Calculated properties

crystal  space group  theory  result
Cs2AgGdCl6  Fm-3m  r2SCAN+rVV10  magnetic moment on the gadolinium atom 6.94 Bohr magnetons
Bi2InCrO6  P21/c  r2SCAN+U  magnetic moment on the chromium atom 2.46 Bohr magnetons
Li3Sr3Ni4N4  Immm  r2SCAN meta-GGA  mean net atomic charge of Li from Bader analysis 0.86 e; mean net atomic charge of Sr from Bader analysis 1.42 e; mean net atomic charge of Ni from Bader analysis -0.11 e; mean net atomic charge of N from Bader analysis -1.60 e
Bi(SO4)F  Pnma  HSE06 hybrid DFT  calculated smallest direct gap 5.75 eV; calculated band gap including spin-orbit coupling 4.33 eV; calculated minimum vertical band gap in the presence of SOC 4.36 eV
Sr3Cu2Zn4  C2/m  r2SCAN meta-GGA  V_zz at the Cu nucleus 3.30 ×10²¹ V/m²; Cu-site field-gradient asymmetry parameter 0.93; Cu NQCC (absolute value) 17.6 MHz; frequency of the uppermost Cu NQR line 9.98 MHz
CaCd2O3  P-3m1  r2SCAN meta-GGA  splitting of the top two valence bands 0.00 eV
TlPaOBr4  C2/m  r2SCAN+rVV10  5f orbital population per Pa atom (occupied states) 1.6; VBM-referenced center of mass of the occupied Pa 5f partial DOS -1.89 eV; 2p orbital population per O atom (occupied states) 4.4; VBM-referenced center of mass of the occupied O 2p partial DOS -3.40 eV; 4p orbital population per Br atom (occupied states) 5.2; VBM-referenced center of mass of the occupied Br 4p partial DOS -1.30 eV
KNaCu2Se2  P-3m1  r2SCAN meta-GGA  electron density-of-states effective mass 0.15 m_0; effective conduction band density of states (300 K) 1.4e+18 cm^-3; energy separation between the two lowest conduction bands 0.89 eV; m_h* 0.49 m_0; DOS effective mass m*_DOS (holes) 1.4 m_0; valence band effective density of states N_v at 300 K 4.1e+19 cm^-3